Calculated properties

| compound | space group | system | functional | remark | smallest-magnitude principal component of A(²⁷Al) [MHz] | aluminum-27 A-tensor principal value ranked second by magnitude [MHz] | ²⁷Al principal hyperfine constant A_ii (largest in magnitude) [MHz] |
|---|---|---|---|---|---|---|---|
| corundum (aluminium oxide) | - | substitutional Mo impurity at the Al site, charge -1, spin 1, about C3 symmetry, nucleus: Al with 6 O at 1.80 to 2.00 Å, 3.29 Å from the atom with the most spin, mean of 3 alike | HSE06 | the isotropic part lacks core polarization | 5.72 | 6.13 | 7.80 |
| wurtzite aluminium nitride | P6_3mc | complex of interstitial N and a substitutional Y impurity at the Al site, charge 0, spin 1/2, about Cs symmetry, nucleus: Al with 5 N at 1.88 to 1.91 Å, 1.9 Å from the atom with the most spin | HSE06 | the isotropic part lacks core polarization | -9.83 | -12.8 | -12.8 |